Simulation summary

hexafluorobutadiene adsorbed on bare β-Si3N4(0001), coverage 0.67 per nm², intact by ωB97M-V//r²SCAN+rVV10 (remark: not checked against measurements; the surface is metastable, as it has a lower form; at best metastable, as a reacted form is lower in r2SCAN+rVV10) -> adsorption energy (negative if bound) -3.21 eV
EtSH adsorbed on bare Si(111), with adatoms and rest atoms (2×2), molecular adsorption, coverage 0.65 nm⁻² by RPBE-D3//r²SCAN+rVV10 (remark: the same calculation in r2SCAN+rVV10 missed its lab check; at best metastable, as a reacted form is lower in r2SCAN+rVV10) -> adsorption energy (negative if bound) -0.61 eV
Co(CH2CHCH2)(CO)3 on Co/Si-terminated CoSi(100) with 6.4 preadsorbed Cl atoms/nm², 1.56 nm² of surface per periodic cell by RPBE//rev-vdW-DF2 (remark: the same calculation in rev-vdW-DF2 missed its lab check on clean surfaces; the surface itself rearranges; the layer rearranges into a higher form than its reference, and a lower one may exist) -> adsorption energy (negative if bound) 2.39 eV
EtOH adsorbed on fluorinated α-Al2O3(1-102), with 8.2 terminal F and 8.2 bridging F per nm², molecular adsorption, coverage 0.82 nm⁻² by RPBE-D3//r²SCAN+rVV10 (remark: not checked against measurements; the surface is metastable, as it has a lower form; a bond of the surface opens) -> adsorption energy (negative if bound) -1.95 eV
RhF6(ads) on H-precovered Rh(111) with an H areal density of 9.9 × 10^14 cm⁻², 1.01 nm² of surface per periodic cell by rev-vdW-DF2 (remark: this method missed its lab check on clean surfaces) -> adsorption energy (negative if bound) -3.93 eV, change in adsorption energy from the clean surface (positive if weaker) 0.15 eV
Al(N(CH3)2)Cl2 adsorbed on Al/Cu-terminated θ-CuAl2(101) by RPBE//rev-vdW-DF2 (remark: the same calculation in rev-vdW-DF2 missed its lab check) -> adsorption energy (negative if bound) -0.95 eV, formation energy (against Al(s), CH4(g), NH3(g), HCl(g) and H2(g)) -0.93 eV
SiH3(NMe2) adsorbed on GaAs(110), with one OH on each top Ga and one H on each top As, molecular adsorption, coverage 0.74 nm⁻² by rev-vdW-DF2//r²SCAN+rVV10 (remark: not checked against measurements; the surface is metastable, as it has a lower form; a bond of the surface opens) -> adsorption energy (negative if bound) -0.64 eV
SiH3(NMe2) adsorbed on bare monoclinic WO3(001), molecular adsorption, coverage 0.92 nm⁻² by r²SCAN+rVV10 (remark: not checked against measurements; at best metastable, as a reacted form is lower in r2SCAN+rVV10) -> adsorption energy (negative if bound) -0.92 eV
Si3H8 adsorbed on Si-terminated TaSi2(10-12) precovered with 7.9 CH3 per nm², 1.53 nm² cell by optB88-vdW//rev-vdW-DF2 (remark: the same calculation in rev-vdW-DF2 missed its lab check on clean surfaces; the surface itself rearranges; the layer rearranges into a lower form than its reference; an adsorbed state may be short-lived; it may split as it lands; the layer has a lower arrangement that the search missed) -> adsorption energy (negative if bound) -0.55 eV
Cl(ads) on NiSi2(111) (Si termination, N(CH3)2 precoverage 3.5 nm⁻²), 1.15 nm² of surface per periodic cell by r²SCAN+rVV10//rev-vdW-DF2 (remark: the same calculation in rev-vdW-DF2 missed its lab check on clean surfaces) -> adsorption energy (negative if bound) -3.46 eV, change in adsorption energy from the clean surface (positive if weaker) 0.21 eV
acetic acid adsorbed on diamond(111), with one H on each top C atom, molecular adsorption, coverage 1.14 nm⁻² by rev-vdW-DF2//r²SCAN+rVV10 (remark: not checked against measurements) -> adsorption energy (negative if bound) -0.24 eV
dicobalt hexacarbonyl tert-butylacetylene adsorbed on GaN(0001), with OH on three in four of the top Ga atoms and H2O on the rest, molecular adsorption, coverage 0.95 nm⁻² by r²SCAN+rVV10 (remark: not checked against measurements; the slab has an unscreened polarization field; the surface is metastable, as it has a lower form) -> adsorption energy (negative if bound) -0.97 eV
Ir(CH2CHCH2)(CO)3 adsorbate on Ir(100) by optB88-vdW//rev-vdW-DF2 (remark: the same calculation in rev-vdW-DF2 missed its lab check) -> adsorption energy (negative if bound) -5.00 eV, formation energy (against Ir(s), CH4(g), H2O(g) and H2(g)) 4.39 eV
CH4 adsorbed on bare zinc-blende ZnS(110), coverage 0.82 per nm², intact by ωB97M-V//r²SCAN+rVV10 (remark: the same calculation in r2SCAN+rVV10 missed its lab check) -> adsorption energy (negative if bound) -0.24 eV
H2 adsorbed on Al-terminated γ-TiAl(110) precovered with 17.5 Al per nm², 1.37 nm² cell by optB88-vdW//rev-vdW-DF2 (remark: the same calculation in rev-vdW-DF2 missed its lab check on clean surfaces; an adsorbed state may be short-lived) -> adsorption energy (negative if bound) -0.05 eV, change in adsorption energy from the clean surface (positive if weaker) 0.01 eV
SiHCl3 adsorbed on fluorinated anatase TiO2(101), with 5.2 terminal F and 5.2 bridging F per nm², coverage 0.86 per nm², intact by RPBE-D3//r²SCAN+rVV10 (remark: not checked against measurements) -> adsorption energy (negative if bound) -0.33 eV
Co(CO)4 adsorbed on a silicon-terminated CoSi2(111) slab precovered with 8.1 hydrogen atoms per nm², 1.12 nm² of surface per periodic cell by r²SCAN+rVV10//rev-vdW-DF2 (remark: the same calculation in rev-vdW-DF2 missed its lab check on clean surfaces; the layer has a lower arrangement that the search missed) -> adsorption energy (negative if bound) -2.07 eV, change in adsorption energy from the clean surface (positive if weaker) 0.01 eV
CH2CCHCCH/NiAl(100) (Al-terminated) by RPBE//rev-vdW-DF2 (remark: the same calculation in rev-vdW-DF2 missed its lab check) -> adsorption energy (negative if bound) -3.36 eV, formation energy (against CH4(g) and H2(g)) 6.29 eV
N2 on the (10-15) surface of ruthenium precovered with 8.9 NH species per nm², 1.35 nm² of surface per periodic cell by r²SCAN+rVV10//rev-vdW-DF2 (remark: the same calculation in rev-vdW-DF2 missed its lab check on clean surfaces) -> adsorption energy (negative if bound) -0.27 eV, change in adsorption energy from the clean surface (positive if weaker) 0.92 eV
HCl adsorbed on an aluminum-terminated RuAl(100) slab precovered with 5.6 chlorine atoms per nm², 1.07 nm² of surface per periodic cell by rev-vdW-DF2 (remark: this method missed its lab check on clean surfaces; an adsorbed state may be short-lived; the search may have missed a lower arrangement of the layer) -> adsorption energy (negative if bound) -0.78 eV
B2H6 on a Ge(100)-(2×1) slab whose dimers each hold one OH and one H, with all OH on the same side of the row, molecular adsorption, coverage 0.78 nm⁻² by ωB97M-V//r²SCAN+rVV10 (remark: not checked against measurements) -> adsorption energy (negative if bound) -0.33 eV
CH3CH2OH(ads) on I-precovered Mo(110) with an I areal density of 5.3 × 10^14 cm⁻², 1.12 nm² of surface per periodic cell by optB88-vdW//rev-vdW-DF2 (remark: the same calculation in rev-vdW-DF2 missed its lab check on clean surfaces; the layer rearranges into a higher form than its reference, and a lower one may exist) -> adsorption energy (negative if bound) -0.85 eV, change in adsorption energy from the clean surface (positive if weaker) 0.11 eV
SiH3CH3 adsorbed on Ni/Si-terminated NiSi(111) precovered with 1.9 dmap per nm², 1.54 nm² cell, dmap: 1-dimethylamino-2-propoxide by optB88-vdW//rev-vdW-DF2 (remark: the same calculation in rev-vdW-DF2 missed its lab check on clean surfaces; an adsorbed state may be short-lived; the layer has a lower arrangement that the search missed) -> adsorption energy (negative if bound) -0.46 eV
CH3 on Cl-covered, Si-terminated TiSi2(111) (C54 phase, Cl coverage 10.3 nm⁻²), 1.36 nm² of surface per periodic cell by rev-vdW-DF2 (remark: this method missed its lab check on clean surfaces; the surface itself rearranges; the layer rearranges into a lower form than its reference; an adsorbed state may be short-lived; the layer has a lower arrangement that the search missed; may include a further rebuilding of the surface) -> adsorption energy (negative if bound) -1.86 eV
W(CO)6 adsorbed on the clean In0.5Ga0.5As(110) surface, molecular adsorption, coverage 0.69 nm⁻² by HSE06-D3//r²SCAN+rVV10 (remark: the same calculation in r2SCAN+rVV10 missed its lab check; the alloy is an ordered stand-in) -> adsorption energy (negative if bound) -0.77 eV
Si2H6 adsorbate on the silicon-terminated (10-12) face of NbSi2 already covered by 13.7 additional silicon atoms per square nanometer, 1.53 nm² of surface per periodic cell by optB88-vdW//rev-vdW-DF2 (remark: the same calculation in rev-vdW-DF2 missed its lab check on clean surfaces; the layer has a lower arrangement that the search missed) -> adsorption energy (negative if bound) -0.54 eV
CH3NCCH2/Ni2Al3(10-11) (Al-terminated) by RPBE//rev-vdW-DF2 (remark: the same calculation in rev-vdW-DF2 missed its lab check) -> adsorption energy (negative if bound) -2.32 eV, formation energy (against CH4(g), NH3(g) and H2(g)) 3.05 eV
CH3CHO adsorbate on Pt(111) by r²SCAN+rVV10//rev-vdW-DF2 (remark: the same calculation in rev-vdW-DF2 missed its lab check) -> adsorption energy (negative if bound) -0.92 eV, formation energy (against CH4(g), H2O(g) and H2(g)) 1.95 eV
O2 adsorbed on the clean GaSb(110) surface, molecular adsorption, coverage 0.63 nm⁻² by ωB97M-V//r²SCAN+rVV10 (remark: the same calculation in r2SCAN+rVV10 missed its lab check; a bond of the surface opens) -> adsorption energy (negative if bound) -1.18 eV
Al(CH3)3 adsorbed on Al/Co-terminated CoAl(110) precovered with 6.6 CO per nm², 0.91 nm² cell by r²SCAN+rVV10//rev-vdW-DF2 (remark: the same calculation in rev-vdW-DF2 missed its lab check on clean surfaces; an adsorbed state may be short-lived; the slab's lower magnetic state isn't used) -> adsorption energy (negative if bound) -0.83 eV
NbCl5 adsorbed on bare monoclinic HfO2(-111), coverage 0.76 per nm², intact by RPBE-D3//r²SCAN+rVV10 (remark: not checked against measurements; at best metastable, as a reacted form is lower in r2SCAN+rVV10) -> adsorption energy (negative if bound) -2.72 eV
SiI2 adsorbate on the silicon-terminated (110) face of Mo3Si already covered by 11.8 additional silicon atoms per square nanometer, 1.35 nm² of surface per periodic cell by r²SCAN+rVV10//rev-vdW-DF2 (remark: the same calculation in rev-vdW-DF2 missed its lab check on clean surfaces; the surface itself rearranges; an adsorbed state may be short-lived) -> adsorption energy (negative if bound) -2.57 eV, change in adsorption energy from the clean surface (positive if weaker) 0.50 eV